{"formula": "ordered Hf₀.₅Ti₀.₅Os", "sg": "Fm3̄m", "xc": "DFT-PBEsol", "phonon-limited electrical resistivity at 300 K in the lowest-resistivity direction [μΩ cm]": 5.21, "electrical resistivity anisotropy ratio (max/min)": 1.00, "resistivity due to phonon scattering at 77 K, calculated with Ziman's formula [μΩ cm]": 0.68, "relative temperature coefficient of the electron-phonon resistivity, d(ln ρ)/dT, at 300 K [% per K]": 0.37, "Drude scattering time τ at 300 K [fs]": 76.8, "DFT-PBEsol intraband plasma frequency [eV]": 3.49}
{"formula": "LiPt₃Sn₂", "sg": "P6/mmm", "xc": "DFT-PBEsol", "phonon-limited electrical resistivity at 300 K in the lowest-resistivity direction [μΩ cm]": 3.62, "electrical resistivity anisotropy ratio (max/min)": 7.26, "resistivity due to phonon scattering at 77 K, calculated with Ziman's formula [μΩ cm]": 1.72, "relative temperature coefficient of the electron-phonon resistivity, d(ln ρ)/dT, at 300 K [% per K]": 0.35, "Drude scattering time τ at 300 K [fs]": 18.5, "DFT-PBEsol intraband plasma frequency [eV]": 5.58}
{"formula": "NiRuBe₂", "sg": "Fm3̄m", "xc": "DFT-PBEsol", "phonon-limited electrical resistivity at 300 K in the lowest-resistivity direction [μΩ cm]": 9.93, "electrical resistivity anisotropy ratio (max/min)": 1.00, "square-wire resistivity ρ (w = 8 nm, T = 300 K) [μΩ cm]": 16.3}
{"formula": "TlCu4S3", "sg": "P4/mmm", "xc": "DFT-r2SCAN", "phonon-limited electrical resistivity at 300 K in the lowest-resistivity direction [μΩ cm]": 70.44}
{"formula": "ThSbTe", "sg": "I4/mmm", "xc": "DFT-r2SCAN", "phonon-limited electrical resistivity at 300 K in the lowest-resistivity direction [μΩ cm]": 30.00, "electrical resistivity anisotropy ratio (max/min)": 6.36, "Ziman resistivity ρe-ph at T = 77 K (r²SCAN) [μΩ cm]": 8.61, "r2SCAN phonon-limited TCR at 300 K [% per K]": 0.34, "Drude mean free time of electrons at 300 K from the r2SCAN functional [fs]": 10.0, "plasma energy ħω_p (r2SCAN) [eV]": 3.43}
{"formula": "CaYbIn₄", "sg": "P6̄m2", "xc": "DFT-PBEsol", "phonon-limited electrical resistivity at 300 K in the lowest-resistivity direction [μΩ cm]": 16.35, "electrical resistivity anisotropy ratio (max/min)": 2.50, "resistivity due to phonon scattering at 77 K, calculated with Ziman's formula [μΩ cm]": 4.10, "relative temperature coefficient of the electron-phonon resistivity, d(ln ρ)/dT, at 300 K [% per K]": 0.35}
{"formula": "CuTe", "sg": "R3̄m", "xc": "DFT-r2SCAN", "phonon-limited electrical resistivity at 300 K in the lowest-resistivity direction [μΩ cm]": 20.22, "electrical resistivity anisotropy ratio (max/min)": 3.57, "Ziman resistivity ρe-ph at T = 77 K (r²SCAN) [μΩ cm]": 5.55, "r2SCAN phonon-limited TCR at 300 K [% per K]": 0.345, "Drude mean free time of electrons at 300 K from the r2SCAN functional [fs]": 9.5, "plasma energy ħω_p (r2SCAN) [eV]": 4.40}
{"formula": "Hf2MoTc", "sg": "Fm-3m", "xc": "DFT-PBEsol", "phonon-limited electrical resistivity at 300 K in the lowest-resistivity direction [μΩ cm]": 14.27, "electrical resistivity anisotropy ratio (max/min)": 1.00, "resistivity due to phonon scattering at 77 K, calculated with Ziman's formula [μΩ cm]": 2.39, "relative temperature coefficient of the electron-phonon resistivity, d(ln ρ)/dT, at 300 K [% per K]": 0.36, "Drude scattering time τ at 300 K [fs]": 5.8, "DFT-PBEsol intraband plasma frequency [eV]": 7.69}
{"formula": "Pd₂PtTl₃", "sg": "Cccm", "xc": "DFT-r2SCAN", "phonon-limited electrical resistivity at 300 K in the lowest-resistivity direction [μΩ cm]": 11.60}
{"formula": "BaMg2GeSi", "sg": "I4mm", "xc": "DFT-PBEsol", "phonon-limited electrical resistivity at 300 K in the lowest-resistivity direction [μΩ cm]": 42.48, "electrical resistivity anisotropy ratio (max/min)": 1.22, "resistivity due to phonon scattering at 77 K, calculated with Ziman's formula [μΩ cm]": 7.85, "relative temperature coefficient of the electron-phonon resistivity, d(ln ρ)/dT, at 300 K [% per K]": 0.36, "Drude scattering time τ at 300 K [fs]": 16.1, "DFT-PBEsol intraband plasma frequency [eV]": 2.51}
{"formula": "NaSrHg₂Pb₂", "sg": "P6̄m2", "xc": "DFT-PBEsol", "phonon-limited electrical resistivity at 300 K in the lowest-resistivity direction [μΩ cm]": 29.87, "electrical resistivity anisotropy ratio (max/min)": 1.72, "resistivity due to phonon scattering at 77 K, calculated with Ziman's formula [μΩ cm]": 9.74, "relative temperature coefficient of the electron-phonon resistivity, d(ln ρ)/dT, at 300 K [% per K]": 0.34, "Drude scattering time τ at 300 K [fs]": 6.9, "DFT-PBEsol intraband plasma frequency [eV]": 4.14}
{"formula": "ZrSi2", "sg": "Cmcm", "xc": "DFT-PBEsol", "phonon-limited electrical resistivity at 300 K in the lowest-resistivity direction [μΩ cm]": 11.73, "electrical resistivity anisotropy ratio (max/min)": 2.72, "resistivity due to phonon scattering at 77 K, calculated with Ziman's formula [μΩ cm]": 1.29, "relative temperature coefficient of the electron-phonon resistivity, d(ln ρ)/dT, at 300 K [% per K]": 0.41, "Drude scattering time τ at 300 K [fs]": 23.9, "DFT-PBEsol intraband plasma frequency [eV]": 3.59}
{"formula": "YGa", "sg": "Cmcm", "xc": "DFT-PBEsol", "phonon-limited electrical resistivity at 300 K in the lowest-resistivity direction [μΩ cm]": 36.65, "electrical resistivity anisotropy ratio (max/min)": 1.82, "square-wire resistivity ρ (w = 8 nm, T = 300 K) [μΩ cm]": 46.8}
{"formula": "Ca₂TlN", "sg": "Cmcm", "xc": "DFT-r2SCAN", "phonon-limited electrical resistivity at 300 K in the lowest-resistivity direction [μΩ cm]": 59.66, "electrical resistivity anisotropy ratio (max/min)": 55.78, "Ziman resistivity ρe-ph at T = 77 K (r²SCAN) [μΩ cm]": 24.27, "r2SCAN phonon-limited TCR at 300 K [% per K]": 0.342, "Drude mean free time of electrons at 300 K from the r2SCAN functional [fs]": 4.8, "plasma energy ħω_p (r2SCAN) [eV]": 3.11}
{"formula": "Zr₆MoSb₂", "sg": "P6̄2m", "xc": "DFT-PBEsol", "phonon-limited electrical resistivity at 300 K in the lowest-resistivity direction [μΩ cm]": 55.38, "electrical resistivity anisotropy ratio (max/min)": 2.89, "resistivity due to phonon scattering at 77 K, calculated with Ziman's formula [μΩ cm]": 16.56, "relative temperature coefficient of the electron-phonon resistivity, d(ln ρ)/dT, at 300 K [% per K]": 0.356, "Drude scattering time τ at 300 K [fs]": 8.1, "DFT-PBEsol intraband plasma frequency [eV]": 2.48}
{"formula": "Zr₇Zn", "sg": "P6̄m2", "xc": "DFT-PBEsol", "phonon-limited electrical resistivity at 300 K in the lowest-resistivity direction [μΩ cm]": 126.86, "electrical resistivity anisotropy ratio (max/min)": 1.15, "resistivity due to phonon scattering at 77 K, calculated with Ziman's formula [μΩ cm]": 24.50, "relative temperature coefficient of the electron-phonon resistivity, d(ln ρ)/dT, at 300 K [% per K]": 0.35, "Drude scattering time τ at 300 K [fs]": 5.4, "DFT-PBEsol intraband plasma frequency [eV]": 2.61}
{"formula": "B2 LuPd", "xc": "DFT-PBEsol", "phonon-limited electrical resistivity at 300 K in the lowest-resistivity direction [μΩ cm]": 8.10, "electrical resistivity anisotropy ratio (max/min)": 1.00, "resistivity due to phonon scattering at 77 K, calculated with Ziman's formula [μΩ cm]": 1.76, "relative temperature coefficient of the electron-phonon resistivity, d(ln ρ)/dT, at 300 K [% per K]": 0.34, "Drude scattering time τ at 300 K [fs]": 12.4, "DFT-PBEsol intraband plasma frequency [eV]": 6.98}
{"formula": "NbGeSb", "sg": "P4/nmm", "xc": "DFT-PBEsol", "phonon-limited electrical resistivity at 300 K in the lowest-resistivity direction [μΩ cm]": 31.78, "electrical resistivity anisotropy ratio (max/min)": 1.40, "resistivity due to phonon scattering at 77 K, calculated with Ziman's formula [μΩ cm]": 4.74, "relative temperature coefficient of the electron-phonon resistivity, d(ln ρ)/dT, at 300 K [% per K]": 0.37, "Drude scattering time τ at 300 K [fs]": 28.3, "DFT-PBEsol intraband plasma frequency [eV]": 2.22}
{"formula": "NbCo₂Si₂", "sg": "I4/mmm", "xc": "DFT-PBEsol", "phonon-limited electrical resistivity at 300 K in the lowest-resistivity direction [μΩ cm]": 8.14, "electrical resistivity anisotropy ratio (max/min)": 2.50, "square-wire resistivity ρ (w = 8 nm, T = 300 K) [μΩ cm]": 15.7}
{"formula": "Ta₂Si", "sg": "I4/mcm", "xc": "DFT-PBEsol", "phonon-limited electrical resistivity at 300 K in the lowest-resistivity direction [μΩ cm]": 27.66, "electrical resistivity anisotropy ratio (max/min)": 1.64, "resistivity due to phonon scattering at 77 K, calculated with Ziman's formula [μΩ cm]": 6.38, "relative temperature coefficient of the electron-phonon resistivity, d(ln ρ)/dT, at 300 K [% per K]": 0.36, "Drude scattering time τ at 300 K [fs]": 11.2, "DFT-PBEsol intraband plasma frequency [eV]": 3.42}
{"formula": "CaZn", "sg": "Pm3̄m", "xc": "DFT-PBEsol", "phonon-limited electrical resistivity at 300 K in the lowest-resistivity direction [μΩ cm]": 14.85, "electrical resistivity anisotropy ratio (max/min)": 1.00, "square-wire resistivity ρ (w = 8 nm, T = 300 K) [μΩ cm]": 22.4}
{"formula": "V2ZnC", "sg": "R-3m", "xc": "DFT-PBEsol", "phonon-limited electrical resistivity at 300 K in the lowest-resistivity direction [μΩ cm]": 30.62, "electrical resistivity anisotropy ratio (max/min)": 1.30, "resistivity due to phonon scattering at 77 K, calculated with Ziman's formula [μΩ cm]": 3.31, "relative temperature coefficient of the electron-phonon resistivity, d(ln ρ)/dT, at 300 K [% per K]": 0.42, "Drude scattering time τ at 300 K [fs]": 14.7, "DFT-PBEsol intraband plasma frequency [eV]": 3.04}
{"formula": "CoRh₂Zn", "sg": "Fm3̄m", "xc": "DFT-PBEsol", "phonon-limited electrical resistivity at 300 K in the lowest-resistivity direction [μΩ cm]": 7.61, "mean spin polarization of the phonon-limited electrical conductivity [%]": 87, "absolute value of the average spin polarisation of the phonon-limited current [%]": 87, "maximum spin polarization of the phonon-limited current over all directions [%]": 87}
{"formula": "Hf₂S", "sg": "P3̄m1", "xc": "DFT-PBEsol", "phonon-limited electrical resistivity at 300 K in the lowest-resistivity direction [μΩ cm]": 14.23, "electrical resistivity anisotropy ratio (max/min)": 2.20, "resistivity due to phonon scattering at 77 K, calculated with Ziman's formula [μΩ cm]": 3.78, "relative temperature coefficient of the electron-phonon resistivity, d(ln ρ)/dT, at 300 K [% per K]": 0.36, "Drude scattering time τ at 300 K [fs]": 18.0, "DFT-PBEsol intraband plasma frequency [eV]": 3.48}